First-principles data

Calculations on the Zn2CdSeTe2(100) surface (I-4m2) (6.4 Å film) with r2SCAN yield an ionization potential (IP) of 5.40 eV.
With WC, we obtain for a (001) film of manganese silicide MnSi2 (about 15 Å thick, with Au for the outermost Si) a vacuum work function of 4.76 eV.
Calculations on the neutral point defect Ni_Sn in ZrPdNiSn intermetallic (F-43m) (32-atom cell) with HSE06 yield an electronic density of states near the Fermi level (within about 0.4 eV) of 0.373 states/eV per atom.
With HSE06, we obtain for the (101) facet of barium ruthenium phosphide BaRuP (P4/nmm) (3.7 Å film) a vacuum work function of 3.51 eV.
With HSE06, we obtain for the (100) facet of scandium hafnium tantalum oxide ScHfTaO6 (P4_2nm) (9.6 Å film) a CBM depth below vacuum of 3.51 eV.
Calculations on LaLu5IrTe2 (Amm2) with r2SCAN yield a transverse elastic wave velocity in the polycrystal of 1.769 km s⁻¹ and a Debye characteristic temperature from elastic data of 197.5 K.
Calculations on the point defect Ir_Ta (13-fold site) in tantalum selenide Ta2Se (P4/nmm) (1 in 16) with HSE06+D3(BJ) yield an electronic density of states near the Fermi level (within about 0.4 eV) of 0.408 states/eV per atom.
Calculations on Sn2RbKS2O (C2/m) with SCAN (remark: doubtful: it includes the strain energy of another functional's geometry) yield a mixing enthalpy with respect to R-3m KRbSn2O3 and R-3m KRbSn2S3 of -2.789 meV atom⁻¹.
Calculations on the KCN(010) surface (Cc) (10.9 Å film) with r2SCAN yield an ionization potential (IP) of 6.29 eV.
With HSEsol, we obtain for SrIn5 intermetallic (P6/mmm) an electronic density of states near the Fermi level (within about 0.2 eV) of 0.436 states/eV per atom.
With HSE06, we obtain for Pu2SOF2 (P-4m2) (remark: doubtful) a theoretical band-gap energy of 2.48 eV.
Calculations on In2PSb (Cm) with HSE06 yield a theoretical band-gap energy of 0.46 eV.